DFT results

At the HSE06 hybrid DFT level, Tl2Li4ICl5 [I-42m] shows an atomic volume of 25.6 Å³/atom.